We ran r²SCANh on monoclinic barium copper oxide Ba2Cu2O3 (space group C2/m) and found that its net magnetic moment μ is 0.00 μB per atom.
When trigonal hafnium molybdenum oxide HfMo2O8 (space group P-31m) (spin polarization neglected) is calculated with r²SCAN+rVV10, the D_calc is 4.97 g cm⁻³ and the cohesive energy per atom is 6.33 eV atom⁻¹.
When Rb2SiSb2 (space group Ibam) is calculated with DFT-r2SCAN, the ΔHf is -0.42 eV atom⁻¹.
We ran DFT-r2SCAN on rhombohedral intermetallic Nb6Cu7 (space group R-3m) and found that its D_calc is 8.87 g cm⁻³, its ΔE vs. competing phases is 36 meV/atom, its cohesive energy per atom is 5.05 eV atom⁻¹ and its DOS at the Fermi level is 0.73 per eV per atom.
When hexagonal intermetallic LaMg6Zn4 (space group P-6m2) is calculated with DFT-r2SCAN, the cell volume per atom is 20.4 Å^3/atom.
We ran r²SCAN+rVV10 on tetragonal intermetallic ScCdSn (space group I4/mmm) and found that its shear modulus G is 34 GPa and its Young's modulus E is 90 GPa.
When a tetragonal intermetallic Pr2ZnBi4(111) slab (space group P-4m2) is calculated with r²SCAN+rVV10, the γ_surf is 0.83 J/m^2.
We ran DFT-HSE06 on ZnInGeAs3 (space group Cm) and found that its theoretical E_gap is 0.31 eV.
When monoclinic Li16Ta15SbO48 (space group Cm) is calculated with r²SCANh, the theoretical band-gap energy (incl. SOC) is 3.98 eV, the D_calc is 7.66 g cm⁻³ and the ΔE vs. competing phases is 123 meV/atom.
When hexagonal barium tin oxide BaSn3O7 (space group P-62c) is calculated with DFT-HSE06, the theoretical Eg^dir is 2.75 eV and the D_calc is 6.40 g cm⁻³.
When cubic calcium tin fluoride CaSnF6 (space group Fm-3m) is calculated with r²SCAN+rVV10, the cell volume per atom is 18.5 Å^3/atom.
We ran DD-r²SCANH with spin-orbit coupling on Mg4ZnSe5 (space group Cmc21) and found that its theoretical E_gap is 4.18 eV.
When tetragonal Zr2GeAsTe2 (space group P-4m2) is calculated with DFT-PBEsol, the shear modulus G is 57 GPa and the Young's modulus E is 144 GPa.
When an orthorhombic CuPtAsSe2(130) slab (space group Cmc21) is calculated with DFT-r2SCAN, the E_vac − EF is 5.26 eV.
When a trigonal thorium copper phosphide ThCu2P2(10-11) slab (space group P-3m1) (slab: large) is calculated with the study of adsorption in HSE06+D4 (starting from r²SCAN's structures) (remark: at this coverage), the H adsorption energy (HSE06+D4) is 0.92 eV.
When orthorhombic holmium osmium germanide Ho4OsGe (space group Pnma) is calculated with r²SCAN+rVV10, the shear modulus G is 34 GPa and the Young's modulus E is 89 GPa.